Simulation summary

Compound & Space group & Functional & Result \\
\hline
Co$_{5}$AgAl$_{6}$ & No. 65 & DFT-LDA & near-Fermi-level density of states (DOS, window half-width ≈ 0.4 eV) 0.582 states/eV per atom; spin polarization near E$_{F}$ 7.38 %; largest local spin magnetic moment μ$_{spin}$ 0.364 μB \\
RbSrRhF$_{6}$ & No. 216 & DFT-LDA & volume per atom 13.4 A^3/atom \\